Simulation summary

At the rVV10 level, TiSnS2Se2 (Pm) (at 6 GPa) shows a lowest zone-center optical phonon frequency (negative if imaginary) of 64.42 cm⁻¹.

According to PET-OMat-S+D3(BJ) (machine-learned potential), trigonal CdZn₅O₆ (#156) has a κ_l,avg (300 K) of 13.74 W/(m·K), a phonon thermal conductivity perpendicular to the c-axis at room temperature of 16.78 W/(m·K), a κ_ph ∥ c at room temperature of 7.652 W/(m·K) and a mean phonon thermal conductivity κ_ph at room temperature, excluding phonon-isotope scattering of 14.79 W/(m·K).

According to DFT (r2SCAN), tetragonal FeRhSi₂ (#123) (in the unit cell of FeCoSi₂) has a density of states within about 0.2 eV of the Fermi energy of 0.335 states/eV per atom, a ⟨v_F⟩ of 4.701 10⁵ m/s, a spin polarization near E_F of 75.04 % and a largest local spin magnetic moment μ_spin of 1.053 μB.

According to DFT (LDA), SrBeSbH (P3m1) (+3% uniaxial strain along [0001]) has a V/N of 18.1 Å³/atom.

At the SevenNet-0 (machine-learned potential) level, tetragonal CsRbGeF₄Br₂ (#119) shows an arithmetic mean of the Voigt and Reuss shear moduli of 2.14 GPa, a Young's modulus E in the Hill approximation of 6.08 GPa, a largest normal-mode wavenumber at the simulation cell's Brillouin-zone center of 534.0 cm⁻¹, an alloy formation enthalpy from the I4/mmm parent compounds Rb₂GeF₄Br₂ and Cs₂GeF₄Br₂ of 3.885 meV/atom, a Poisson's ratio ν_H in the Hill approximation of 0.423 and a polycrystalline longitudinal sound velocity of 2.145 km s⁻¹.

According to SCAN, cubic HfAgCuIn (#216) has a V/N of 17.2 Å³/atom.

According to HSE03, tetragonal La₄CuZn (#123) (remark: doubtful) has a density of states within about 0.2 eV of the Fermi energy of 0.907 states/eV per atom.

According to PET-OMat-S (machine-learned potential), trigonal Ga₂AlBAs₄ (#156) has a lowest zone-center optical phonon frequency (negative if imaginary) of 49.95 cm⁻¹, a κ_l,avg (300 K) of 13.46 W/(m·K), a phonon thermal conductivity perpendicular to the c-axis at room temperature of 14.64 W/(m·K), a κ_ph ∥ c at room temperature of 11.10 W/(m·K) and a mean phonon thermal conductivity κ_ph at room temperature, excluding phonon-isotope scattering of 13.60 W/(m·K).